Computed values

When ordered Ge$_{0.25}$Sn$_{0.75}$O$_2$ in C2/m is calculated with GGA-PBEsol, the volume per atom is 11.4 Å^3/atom.